Simulation summary

Compound  Symmetry  Case  Functional  Remark  Result
Co3Ir  Imm2  -  r²SCAN  -  hyperbolic bandwidth 0.00 eV
TaPd4Au4  I4/mmm  197Au Mössbauer spectrum  r²SCAN  -  Au quadrupole splitting 0.77 mm/s; Au-site Vzz 7.08 ×10²¹ V/m²; asymmetry parameter of the electric field gradient at Au 0.36
YFeIn  C2/m  -  r²SCAN  -  antiferromagnetic transition temperature 567 K
ScSbTe3  Pnma  -  r2SCAN with spin–orbit coupling  The undoped crystal's own electrons and holes change the coefficient by 10 μV/K or more up to 10¹⁸ per cm³ at 600 K and up to 10¹⁹ at 900 K, and the second set's often at heavier doping and lower temperature too. Those values hang on the gap, and on giving electrons and holes the same relaxation time. r2SCAN usually makes a gap too narrow. HSE06 gives these bands a gap of 0.95 eV  intrinsic thermopower at 300 K -85 μV K⁻¹
FePd9Ga2  P4/mmm  -  r2SCAN with spin–orbit coupling  -  magnetocrystalline anisotropy constant -0.030 MJ/m³; magnetic anisotropy energy (MAE) -0.033 meV per magnetic atom
La2CoAg  Amm2  -  r2SCAN with spin–orbit coupling  -  magnetocrystalline anisotropy constant 0.37 MJ/m³; magnetic anisotropy energy (MAE) 0.24 meV per magnetic atom
MnPF  P-1  -  r²SCAN  -  Weiss temperature -53 K
Fe2NiAuN  P4/mmm  -  r2SCAN with spin–orbit coupling  -  m_orb(Fe) for M ∥ [1 −1 0] 0.019 μ_B; orbital magnetic moment of iron with spins along c 0.032 μ_B
C8H5F  P21  -  r2SCAN+rVV10  -  average Bader charge of H 0.09 e
FeSe2(101) (Pnnm) on YCuS2(100) (Pnma)  -  -  r2SCAN+rVV10 with HSE06 band edges  -  VBO (film relative to the substrate) 0.36 eV; CBO (film relative to the substrate) -0.73 eV
Al(111)/1L MoTe2 junction  -  -  r2SCAN+rVV10  -  vacuum level shift on adding the 2D layer -0.004 eV
AgMgCr2O8  C2/m  -  r2SCAN shifted to the HSE06 gap  -  optical constant n at 589 nm 1.84
ThCr2Si2-type RbCo2Se2  -  -  r2SCAN shifted to the HSE06 gap  -  static index of refraction (electronic only) 2.84; electronic dielectric constant 8.15; optical constant n at 589 nm 3.64; long-wavelength refractive-index anisotropy 0.686; birefringence at 589 nm 2.011; photon energy at which the direct absorption coefficient reaches 1 μm⁻¹ 1.42 eV
La2IrGa2  C2/m  193Ir Mössbauer parameters  r²SCAN  -  Ir quadrupole splitting -6.11 mm/s; Ir-site Vzz -36.9 ×10²¹ V/m²; asymmetry parameter of the electric field gradient at Ir 0.68
Tl(0001)/1L α-In2Se3 (octahedral In down) junction  -  -  r2SCAN+rVV10  -  vacuum level shift on adding the 2D layer 0.271 eV
wurtzite BeO  -  complex formed by a lithium-for-beryllium substitution and a lithium-for-beryllium substitution  HSE  -  μ_spin(q = 0) 0 μ_B